First-principles data

monoclinic ZrO₂, substitutional Y impurity at the Zr site neighboring a substitutional Nb impurity at the Zr site (Y_Zr–Nb_Zr), +1 charge state, S = 1/2, symmetry close to C1 / HSE06 / net spin on all the Nb atoms 0.00 electrons / net spin on all the O atoms 1.04 electrons / net spin on all the Y atoms -0.01 electrons / net spin on all the Zr atoms -0.04 electrons